DFT-PBEsol gives Zr$_{3}$Ti$_{3}$Ge$_{2}$As (P$\bar{6}$2m) an electronic density of states near the Fermi level (within about 0.2 eV) of 0.377 states/eV per atom, a G$_{VRH}$ of 86.41 GPa, a VRH Young's modulus of 216.4 GPa, an elastic stiffness coefficient c$_{11}$ of 261.9 GPa, an elastic stiffness coefficient c$_{12}$ of 79.85 GPa and an elastic stiffness coefficient c$_{13}$ of 106.0 GPa.

DFT-HSE06 gives HfGaSi (Imma) an electronic density of states near the Fermi level (within about 0.2 eV) of 0.501 states/eV per atom.

r2SCAN-L predicts that Mg$_{2}$AuRh (Fm$\bar{3}$m) (on the lattice of Mg2AuAg) has an electronic density of states near the Fermi level (within about 0.2 eV) of 0.526 states/eV per atom and a ⟨v$_{F}$⟩ of 5.957 10⁵ m/s.

DFT-HSE06 predicts that LaCuP (P6$_{3}$/mmc) (on the lattice of LaRhP) (remark: doubtful: the average over energy may be far from the value at the Fermi level itself, and can even change the other way) has an electronic density of states near the Fermi level (within about 0.2 eV) of 0.683 states/eV per atom.

DFT (LDA) gives Co4Cu5 (I4/mmm) an electronic density of states near the Fermi level (within about 0.2 eV) of 0.902 states/eV per atom, a spin polarization ratio near the Fermi energy of -62.33 % and a largest on-site spin moment of 1.472 Bohr magnetons.

DFT (LDA) gives PbSi$_{5}$C$_{2}$ (Amm2) an electronic density of states near the Fermi level (within about 0.2 eV) of 0.217 states/eV per atom.

WC gives Ca$_{3}$InO (Pm$\bar{3}$m) an electronic density of states near the Fermi level (within about 0.2 eV) of 0.716 states/eV per atom.

r2SCAN+rVV10+SOC predicts that ordered ScTe$_{0.5}$S$_{0.5}$ (R$\bar{3}$m) (on the lattice of Y2TeS) has an electronic density of states near the Fermi level (within about 0.2 eV) of 0.524 states/eV per atom and a ⟨v$_{F}$⟩ of 2.379 10⁵ m/s.